Simulation summary

Calculations on CaInPuBr6 (space group P-31c, no. 163) with r2SCAN+rVV10 shifted to the HSE06 gap yield a refractive index at long wavelengths of 1.86, an electronic permittivity of 3.44, a refractive index at 589 nm of 1.91, a birefringence at long wavelengths of 0.023, a birefringence at 589 nm of 0.025 and an onset of direct absorption at 1 per μm of 2.85 eV.
Calculations on SrPbTe2 (space group R-3m, no. 166) with r2SCAN+rVV10 shifted to the HSE06 gap yield a refractive index at long wavelengths of 3.01, an electronic permittivity of 9.04, a refractive index at 589 nm of 3.52, a birefringence at long wavelengths of 0.077, a birefringence at 589 nm of 0.179 and an onset of direct absorption at 1 per μm of 2.40 eV.